First-principles data

magnesium germanium diarsenide (MgGeAs₂) in I-42d, substitutional Bi on the As site (Bi(As)), on 1 of 16 sublattice sites; r2SCAN; a-axis length: 5.999 Å; lattice parameter c: 11.17 Å; average of the 4 shortest interatomic distances from the doping site: 2.744 Å; ΔV_atom/V_atom: 1.995 %
Hf2Ni2Zn3 in C2/m; r2SCAN; a-axis length: 8.883 Å; unit-cell edge length b: 4.041 Å; lattice parameter c: 6.224 Å; volumetric mass density: 10.69 g/cc; average nearest-neighbour interatomic distance: 2.493 Å; cell angle beta (conventional cell): 111.2 deg
AZTS (Ag₂ZnSnS₄) in I-42m, substitutional Cr on the Ag site (Cr(Ag)), 25% Cr-doped; r2SCAN; a-axis length: 5.497 Å; lattice parameter c: 12.05 Å; average of the 4 shortest interatomic distances from the doping site: 2.442 Å; ΔV_atom/V_atom: -0.741 %
Au₅Cu₃ in Cmmm, substitutional Cd on the Au site (Cd(Au)) (site 1 of 3), on 1 of 20 sublattice sites; r2SCAN (remark: doubtful: the k-mesh, or the interpolation on it, may be too coarse); a-axis length: 7.669 Å; unit-cell edge length b: 8.104 Å; lattice parameter c: 3.972 Å
In₂SnBr₂I₂ in P-1; PBEsol; a-axis length: 4.329 Å; unit-cell edge length b: 8.036 Å; lattice parameter c: 8.115 Å
BaCaGeS4 in P21/m; r2SCAN; a-axis length: 6.654 Å; unit-cell edge length b: 6.760 Å; lattice parameter c: 8.395 Å
Hf2PdGe2 in P4/mbm, Al substituting for Ge, 1 in 12; r2SCAN; a-axis length: 6.564 Å; lattice parameter c: 4.043 Å; average of the 9 shortest interatomic distances from the doping site: 2.713 Å; ΔV_atom/V_atom: 0.176 %
BaIn₂Ir₄Sn₄ in I-42m; r2SCAN; a-axis length: 7.131 Å; lattice parameter c: 9.622 Å
In₃Al₄As₇ in Cm, substitutional O on the As site (O(As)) (site 1 of 7), on 1 of 21 sublattice sites; r2SCAN; a-axis length: 7.216 Å; unit-cell edge length b: 4.088 Å; lattice parameter c: 23.59 Å; ΔV_atom/V_atom: -1.889 %
Pt₆PdAl in P4/mmm; r2SCAN; a-axis length: 3.909 Å; lattice parameter c: 7.820 Å
Zr₂VAuN in P4/mmm, substitutional Cr on the vanadium site (Cr(V)), 12.5% Cr-doped; r2SCAN (remark: doubtful); a-axis length: 4.461 Å; lattice parameter c: 4.021 Å; ΔV_atom/V_atom: 1.125 %
V₂W in Fd-3m; PBEsol; a-axis length: 6.921 Å